DFT results

W3MoGe4Si4 (P4mm), neutral Ge vacancy (next to 1 Mo, 5 Si and 4 W), 48-atom cell; DFT-r2SCAN; density of states within about 0.4 eV of the Fermi energy 0.253 states/eV per atom
Ni1 O6 Ta2(001) surface (#136), 18.0 Å slab; DFT-HSE06; magnetic moment 0.22 μB per atom
Ca1 Se1 Te1 Y1(11-20) surface (#160), 4.2 Å slab; DFT-r2SCAN; density of states within about 0.2 eV of the Fermi energy 0.912 states/eV per atom
Pd1 Sn2 Zr6 (#157), neutral Sn self-interstitial, 27-atom supercell, elemental reference states; rev-vdW-DF2 (remark: doubtful: it includes the strain energy of another functional's geometry); defect formation energy 1.66 eV
β-NiMn, W on the Mn site, W doping level: 12.5%; DFT-r2SCAN; density of states within about 0.4 eV of the Fermi energy 0.693 states/eV per atom; spin polarization near the Fermi level -41.09 %; net spin magnetisation per cell 34.18 μB; largest on-site spin moment 3.922 μB
Al1 Ru3 Sc2 (#65); rev-vdW-DF2 (remark: doubtful: it includes the strain energy of another functional's geometry); enthalpy of formation -0.57 eV per atom
Al1 Te4 Zn2 (#111), Pb on the Al site, 1/4 substitution; r²SCAN+SOC; density of states within about 0.4 eV of the Fermi energy 0.459 states/eV per atom
Pd3 Se8 (#148), Ni on the Pd site, 1/9 substitution; DFT-HSE06 (remark: doubtful: it includes the strain energy of another functional's geometry); ΔE_sub 0.27 eV
ZrPdIn2 (Cmcm), (010) surface, 10.4 Å film; DFT-r2SCAN; surface energy per unit area 1.15 J m⁻²
ordered TaAs0.4P0.6 (#187), neutral Ta vacancy defect (site 3 of 3), calculated in a cell of 30 atoms; r²SCAN+SOC; density of states within about 0.4 eV of the Fermi energy 0.428 states/eV per atom
Mo5 W4(110) surface (#139), 13.3 Å slab; DFT-r2SCAN; work function 4.69 eV
Ag1 P1 Sr1(11-20) surface (#194), 6.5 Å slab; DFT-HSE06; mean nearest-neighbour distance 2.677 angstrom; geometric slab thickness excluding atomic radii 4.645 angstrom; shortest nearest-neighbor distance 2.449 angstrom